First-principles data

| Formula | Space group | Method | Theoretical least direct gap [eV] |
|---|---|---|---|
| mercury cadmium oxide HgCd₂O₃ | R3̄m | HSE06 | 1.48 |